compound  case  method  remark  activation barrier from the separately adsorbed reactants [eV]
reaction Ir(EtCp)(chd)* + H* → Ir(chd)* + EtCpH* on Ir(211)  EtCpH: 1-ethylcyclopentadiene, chd: 1,3-cyclohexadiene  rev-vdW-DF2  this method missed its lab check; an adsorbate's ring lies on the surface, and has nearly left its metal; close to its periodic image, so may depend on the cell's size; a lower path, on which other bonds change too, may exist; a much lower path may exist; only an estimate, as no saddle converged  2.18